First-principles data

YTaN2O [Pmc2_1] was studied in DFT (r2SCAN) (remark: doubtful), where its effective mass of electrons equals 1.03 m₀. IrRhP4 [Pc] was studied in DFT-LDA, where its effective mass of electrons equals 1.24 m₀. Within DFT (PBEsol), Mg6SSe5 [C2/m] (remark: doubtful) is found to have an effective mass of electrons of 0.29 m₀. CsSnSb [P63mc] was studied in DFT (PBEsol) (remark: doubtful: two programs disagree under PBEsol), where its effective mass of electrons equals 0.73 m₀. In2S2Se [R-3m] was studied in HSEsol, where its effective mass of electrons equals 0.25 m₀. Within DFT (PBEsol), Ca4H3F5 [P-43m] is found to have an effective mass of electrons of 1.51 m₀. Within HSE06+D3(BJ), a 2D slab of scandium oxybromide (ScOBr) [Pmmn] (N = 2 layers) is found to have an effective mass of electrons of 1.05 m₀. SnGe7Se8 [Cm] was studied in r2SCAN+rVV10, where its effective mass of electrons equals 0.24 m₀. A 2D slab of Sb2STe2 [R-3m] (N = 2 layers) was studied in TM, where its effective mass of electrons equals 0.10 m₀. Within GLLB-SC, CdZn2STeSe [Cm] is found to have an effective mass of electrons of 0.12 m₀. AlIn2Se3 [P1] was studied in r2SCAN+D3(BJ), where its effective mass of electrons equals 0.16 m₀. Within rVV10, a 2D slab of copper sulphate (CuSO4) [P2_1/m] (N = 2 layers) (remark: not the ground state; doubtful) is found to have an effective mass of electrons of 5.08 m₀. Within vdW-DF3-opt1, Rb4ZnCdPbSn [Cm] (remark: doubtful: the gap is so narrow that the bands may be inverted) is found to have an effective mass of electrons of 0.34 m₀. Ba2Zn2PAsO [Cm] was studied in DFT (PBEsol), where its effective mass of electrons equals 0.29 m₀. Within LAK, Sc2BiSbO8 [Cmmm] is found to have an effective mass of electrons of 0.34 m₀. Cu2HgGeS2Se2 [Fmm2] was studied in r2SCAN+D3(BJ)-ATM (remark: doubtful: the gap is so narrow that the bands may be inverted), where its effective mass of electrons equals 0.07 m₀. A 2D slab of InGaSe3 [P2_1/m] (N = 3 layers) was studied in GAM, where its effective mass of electrons equals 0.31 m₀. Pb4SSe3 [P21/m] was studied in TASK (remark: doubtful), where its effective mass of electrons equals 0.19 m₀. Si3GeS8 [P1] was studied in rVV10, where its effective mass of electrons equals 0.91 m₀. Within DFT-LDA, RbNaCdO2 [C2/c] is found to have an effective mass of electrons of 0.27 m₀. Cs3RbNa2As2 [P3m1] was studied in DFT (PBEsol), where its effective mass of electrons equals 0.13 m₀. Within r2SCAN+D3(BJ), a 2D slab of CdI2-type silicon disulfide [P-3m1] (N = 2 layers) is found to have an effective mass of electrons of 0.28 m₀. CsSr2O6I [R3] was studied in DFT (PBEsol) (remark: doubtful: two programs disagree under PBEsol), where its effective mass of electrons equals 0.63 m₀. Within rVV10, a 2D slab of HRhS2 [Pmn2_1] (N = 3 layers) is found to have an effective mass of electrons of 0.22 m₀.